First-principles data

We ran HSE06 on a Fe-on-Sn substitution (Fe_Sn) in rutile SnO2 (total spin moment of 4 μB in the 0 charge state and 5 μB in the -1 charge state) (remark: such values missed their lab check) and found that its ΔE_rel at q = 0, initial geometry q = -1 is 0.83 eV, its Huang–Rhys factor in charge state 0, starting from the geometry of charge state -1 is 16, its accepting-mode phonon energy ħΩ for charge state 0, along the 0/-1 configuration coordinate is 44 meV, its ΔE_rel at q = -1, initial geometry q = 0 is 1.05 eV, its Huang–Rhys factor in charge state -1, starting from the geometry of charge state 0 is 20 and its accepting-mode phonon energy ħΩ for charge state -1, along the 0/-1 configuration coordinate is 48 meV.

When the Y-Nb pair (Y_Zr–Nb_Zr) in monoclinic ZrO2 (charge -1, spin 1/2, about C1 symmetry, nucleus: Nb with 7 O at 2.01 to 2.28 Å, part of the defect and with the most spin) is calculated with r²SCAN on HSE06 geometries (remark: transition-metal guests' couplings missed their lab check; much of the isotropic part may be the PAW potential's error; the PAW potential put a test molecule's isotropic part far off; the orbital term is left out, and may be large; in a test radical the isotropic part was over 25% off the all-electron value), the isotropic HFCC of niobium-93 is -261 MHz.

When SiHBr2(ads) → SiBr2(ads) + H(ads) on hexagonal MoSi2(10-11) (Si termination) is calculated with harmonic transition-state theory on rev-vdW-DF2 (remark: this method missed its lab check on barriers; the surface itself rearranges; a bond is so stretched that an adsorbate may be little more than its pieces; no saddle, as the path falls straight to the products), the log10 kf(200 °C) in s⁻¹ is 11.3, the log10 kf(300 °C) in s⁻¹ is 11.5 and the log10 kf(400 °C) in s⁻¹ is 11.6.

When C interstitial at the NiAl(110)/wurtzite AlN(000-1) CSL interface with N-terminated AlN (area per solute 0.93 nm², supercell with 8:11 surface cells, rotation angle 12.4°, in-plane strains in AlN of 3.7% and -2.7%) is calculated with RPBE (remark: not checked against measurements; an idealized interface, with no sites tried inside the AlN), the E_seg at the most stable site, relative to a bulk NiAl interstitial site (negative = bound) is -1.62 eV.

When the vacancy-Ca pair (Va_Ga–Ca_Ga) in beta-Ga2O3 (C2/m) (charge -1, spin 1/2, on the Ga site with 4 O at a mean 1.84 Å and the Ga site with 6 O at a mean 2.00 Å, about C1 symmetry, nucleus: Ga with 5 O at 1.87 to 2.05 Å, 3.85 Å from the atom with the most spin) is calculated with PBEsol on HSE06 geometries, the ⁶⁹Ga quadrupole coupling constant is 27.9 MHz and the site spin magnetisation (Voronoi-cell integration) is 0.002 electrons.

We ran LC-ωPBE-D3(BJ)/SMD//B3LYP-D4 with no outer waters and a literature proton hydration energy on the loss of H⁺ from the neutral complex [B(C6H5O2)(OH)2] to give [B(C6H4O2)(OH)2]⁻ in water (ligand, in any protonation state: catecholate) (remark: the same calculation in ωB97M-V/SMD missed its lab check; the method's mean absolute error on like measurements is 4.1 log units) and found that its acidity constant pK_a at 25 °C is 3.0.

We ran RPBE//rev-vdW-DF2 on the reaction Ru(C2H5)Cp(CO)2* → Ru(C2H5)(CO)2* + (Cp)* on Ru(10-15) precovered with 8.9 CO per nm² (surface cell area 1.69 nm²) (remark: the barrier may be far too high, as the path may not begin at the reactant's lowest pose; any barrier to entering the layer is left out; DFT didn't follow the whole path) and found that its transition-state level on the energy profile, with the gas-phase reactant as zero is 3.98 eV.

We ran a collision-limit estimate on ωB97M-V//PBE0-D3(BJ) on the gas-phase reaction HfF(OMe)3 → Hf(OMe)3 + F (remark: not checked against measurements) and found that its log₁₀ of the upper-bound high-pressure-limit rate coefficient in s⁻¹ at 200 °C is -55.3, its log₁₀ of the upper-bound high-pressure-limit rate coefficient in s⁻¹ at 300 °C is -42.5 and its log₁₀ of the upper-bound high-pressure-limit rate coefficient in s⁻¹ at 400 °C is -33.5.

When the etch step (*O)3Si(OH) + HF(g) → (*O)2SiF(OH) + *OH (HF breaking the Si-O back bond, with a neighbouring group of the surface as the proton's relay) on amorphous SiO2 surface bearing 1.4 free OH groups per square nanometer (at the Si atom initially coordinated to four O atoms at 1.62, 1.63, 1.65 and 1.66 Å, breaking the 1.63 Å bond, 1.45 nm² supercell) is calculated with RPBE//r²SCAN+rVV10 (remark: not checked against measurements; one patch of a glass that a learned potential made; one site of one small amorphous model; the surface is metastable, as it has a lower form), the product energy relative to the separated reactants at the best site found is -1.40 eV.

When the etch step (*Si)2SiBr2 → the surface without it + SiBr2(g) (SiBr2 leaving; once the site has reacted with 1 Br2) on Si(100)(2×1)-Br, one Br atop each dimer atom (1.18 nm² surface cell) is calculated with r²SCAN+rVV10 (remark: this method missed its lab check on desorption; includes the strain of a crowded layer; one ligand starts as a bridge to another atom; other bonds change too), the product desorption energy is 0.41 eV.

We ran ωB97M-V with measured sublimation enthalpies on the reaction 3 WO2Cl2(g) + 4 CO(g) → W(s) + 2 WOCl3(g) + 4 CO2(g) (remark: this method missed its lab check) and found that its heat of reaction at 298 K (ΔH) is -1.39 eV.

When a Hg-on-Si substitution (Hg_Si) in zinc blende SiGe (F-43m) (an ordered alloy, charge 0, spin 1, about C3v symmetry, nucleus: Hg with 4 Ge at 2.49 to 2.59 Å, part of the defect, 2.59 Å from the atom with the most spin) is calculated with PBEsol on HSE06 geometries (remark: the ground state is unsure; the isotropic part lacks core polarization), the A_iso(¹⁹⁹Hg) is -113 MHz and the anisotropic ¹⁹⁹Hg hyperfine constant b (A∥ = a + 2b) is -47.1 MHz.

We ran r2SCAN on an O atom (neighbours In at 2.10 Å (which has 5 O), In at 2.11 Å (6 O), In at 2.15 Å (6 O); 3.66 Å from the defect) at interstitial H (charge -1; as H on metal; nearest metals Ga at 1.7 Å, In at 1.9 Å, In at 2.9 Å, In at 3.2 Å and Ga at 3.6 Å) in non-crystalline In-Ga oxide of metal composition In:Ga = 2:1 (remark: not checked against measurements; a learned potential made the glass; usually not the lowest form at this charge; without the cell's charged background, about 0.2 eV higher per unit of positive charge; with the core hole its sign may differ) and found that its initial-state O 1s core-level shift (CLS) from the mean O binding energy in the defect-free film is -0.18 eV and its initial-state oxygen 1s core-electron binding energy minus that of the same atom without the defect is -0.56 eV.

We ran HSE06 on an O atom (bonded to 2 Si at 1.64 to 1.65 Å with an angle of 139°; 2.3 Å from the defect's centre; 2.6 Å into the amorphous SiO2 from the interface at the Ga face (0001) of GaN) at an O vacancy (charge 0; 0.7 Å into the amorphous SiO2 from the interface at the Ga face (0001) of GaN) in a stack of SiO2 on the polar faces of GaN (remark: one small model of the interface) and found that its q_IAO(O) in the ground state is -0.90 e.

When Ga migration by the interstitial mechanism in TiAlN2 (I41/amd) (an ordered alloy) is calculated with r2SCAN, the net atomic charge of Ga from Bader analysis, lowest-energy state is 0.55 e, the local magnetic moment on Ga in the most stable configuration is 0 μB, the ground-state relaxation volume is 23.6 Å^3, the d_min(Ga-N) in the lowest-energy configuration is 1.87 Å, the d_min(Ga-Al) in the lowest-energy configuration is 2.09 Å and the d_min(Ga-Ti) in the lowest-energy configuration is 2.42 Å.

When a free-standing [110] nanowire (d = 0.97 nm) of Al3Hf (I4/mmm) (D0₂₂ structure, 24 atoms per repeat, Al18Hf6) is calculated with r2SCAN (remark: this method missed its lab check on elements' work functions), the electron work function is 4.02 eV.

When the ligand transfer F* + Ga(CH3)3 → CH3* + GaF(CH3)2, which hands CH3 to a top Sn atom (originally bonded to 6 F) on SnF4(001) (1.65 nm² cell) is calculated with r²SCAN+rVV10 (remark: its electronic state is in doubt), the zero-point correction to the activation barrier from the adsorbed state is 0.04 eV and the zero-point correction to the adsorption energy before reaction is 0.04 eV.

We ran r2SCAN on an In atom (with a share of the trapped electrons; neighbours O at 2.16, 2.17 and 2.19 Å; H at 1.91 Å; nearest metal In at 2.91 Å; 1.56 Å from the defect) at an O vacancy with one H 2.5 Å away (charge -1; as H on metal; the missing O was bonded to 4 In; the metals nearest to the vacant site are In at 1.6 Å, In at 1.9 Å, In at 2.4 Å, In at 2.6 Å and Zn at 3.6 Å) in non-crystalline In-Zn oxide of metal composition In:Zn = 2:1 (remark: not checked against measurements; a learned potential made the glass; it may ionize in a larger cell; metals trap two of the electrons, and in HSE06 such forms are almost never as stable as charge +1; without the cell's charged background, about 0.2 eV higher per unit of positive charge; with the core hole its sign may differ) and found that its initial-state In 1s core-level shift (CLS) from the mean In binding energy in the defect-free film is 0.28 eV and its initial-state indium 1s core-electron binding energy minus that of the same atom without the defect is 0.52 eV.

We ran rev-vdW-DF2 on MoF5(a) → MoF4(a) + F(a) on the Mo(110) surface with a preadsorbed hydrogen density of 10.7 atoms/nm² (surface cell area 1.12 nm²) (remark: this method missed its lab check on clean surfaces' barriers; an adsorbed state may be short-lived) and found that its activation energy from the adsorbed reactant is 0.19 eV.

We ran HSE06 on r²SCAN geometries on a Zn atom (bonded to 4 O at 1.94 to 2.05 Å) (the lower in coupling of 2 such) in amorphous phase of In-Ga-Zn-O with 1:3:6 cation stoichiometry (pristine, quenched model 7) (remark: such values missed their lab check; a learned potential made the glass) and found that its electric quadrupole interaction constant C_Q(⁶⁷Zn) is 9.6 MHz.

We ran DD-PBE0 on HSE06 geometries on the N-N pair (N_O–N_O) in bixbyite In2O3 (Ia-3) (charge +2, spin 1, about C2 symmetry, nucleus: In with 5 O at 2.13 to 2.17 Å and 1 N at 2.43 Å, 2.43 Å from the atom with the most spin, mean of 2 alike) (remark: the isotropic part lacks core polarization) and found that its isotropic part of the ¹¹⁵In hyperfine interaction is 114 MHz and its anisotropic ¹¹⁵In hyperfine interaction constant b (A∥ = a + 2b) is 9.81 MHz.

When the C-F pair (interstitial C and interstitial F) in CuAl2 (I4/mcm) (θ phase structure, 96-site supercell) is calculated with r2SCAN, the distance between the carbon and fluorine atoms in the most energetically favorable arrangement found is 3.10 Å.

We ran RPBE on r²SCAN geometries on Sb substituting for Ta in amorphous Ta50N32O18 (averaged over sites) (remark: not checked against measurements; a learned potential made the glass; some hops differ from the host atom's; sites were chosen for an easy hop of the host's atom) and found that its binding energy of the solute–V_Ta pair at neighbouring sites (positive = bound) is 0.04 eV.

We ran r2SCAN on the S-Mg pair (S_C–Mg_C) in C (Fd-3m) (minimum-energy configuration at every charge state) and found that its lowest eigenvalue of the elastic dipole tensor in charge state 0 (positive for lattice expansion) is 22.9 eV, its median of the three elastic dipole tensor eigenvalues for the defect with charge 0 (positive when the crystal tends to expand) is 58.0 eV and its largest principal value of the elastic dipole tensor in charge state 0 (positive for lattice expansion) is 58.0 eV.